{"compound": "Zr2N2O", "space_group": "C2/m", "system": "(010) surface, 8.5 Å film", "method": "hybrid DFT (HSE06)", "computed Eg [eV]": 2.50}